Computed values

* Pca2₁ ZrO2 with 12.5% Y on cation sites, compensated by vacancies on 3.12% of O sites, (001) film, 0% biaxial strain, Zr28Y4O62 SQS cell, single domain, axis 1 = long axis, axis 3 ∥ P (fluorite reference): r2SCAN (remark: not checked against measurements; a more distorted form of the stress-free polar phase is lower) piezoelectric constant e33 -0.84 C/m², piezoelectric constant e31 -0.58 C/m², piezoelectric constant e32 -1.18 C/m², piezoelectric constant e15 -0.03 C/m², piezoelectric constant e24 0.76 C/m²
* polar orthorhombic (Pca21) HfO2 with Y on 6.25% of the cation sites and compensating vacancies on 1.56% of the O sites, with the dopants filling adjacent cation planes in turn, normal to the polar phase's b axis, stress-free, Hf30Y2O63 cell, single domain, axis 1 the long one and 3 along the polarization as counted from fluorite: LDA (remark: not checked against measurements) piezoelectric constant e33 -1.59 C/m², piezoelectric constant e31 -1.18 C/m², piezoelectric constant e32 -1.42 C/m², piezoelectric constant e15 -0.14 C/m², piezoelectric constant e24 0.67 C/m²